Computed values

Crystal; Space group; System; Functional; E_vac − EF [eV]
Ag2 Al2 Y1; P4/nmm; (1 1 0) surface plane, 8.5 Å thick film; DFT-LDA; 4.34